formula & symmetry & system & functional & uniaxial tensile stress (negative in compression) [GPa] \\
\hline
C4H6AuF6N2P & Pa-3 & -2% uniaxial strain along [110] & r2SCAN+D3(BJ) & -0.375 \\
cubic Ti3AlN & Pm-3m, cubic & [001] axis strained uniaxially by +3.6% & PBEsol & 3.419 \\